| Crystal | Symmetry | Method | Mean first-shell distance at the Ga site [Å] |
|---|---|---|---|
| Ga₂STe₂ | C2/m | r2SCAN+D3(BJ) | 2.207 |